Calculated properties

SrPd3P (C2/m) was studied in WC, where its density of states N(E) averaged over approximately E$_F$ ± 0.4 eV equals 0.420 states/eV per atom.
Within r2SCAN+rVV10, a sheet of AgS2 (Fmmm) (3 layers) is found to have a work function of 5.5 eV.